When the surface reaction Al(CH$_3$)Br$_2$_ads → Al(CH$_3$)Br_ads + Br_ads on single-crystal Mo(111) is calculated with harmonic transition-state theory on optB88-vdW//rev-vdW-DF2 (remark: the same calculation in rev-vdW-DF2 missed its lab check on barriers), the log10 of the forward rate constant in s⁻¹ (200 °C) is 10.6, the log10 of the forward rate constant in s⁻¹ (300 °C) is 10.9, the log10 of the forward rate constant in s⁻¹ (400 °C) is 11.1, the log10 of the backward rate constant in s⁻¹ (300 °C, per site at unit coverages) is 7.8 and the log10 of the reaction probability per collision from the gas (300 °C) is 0.0.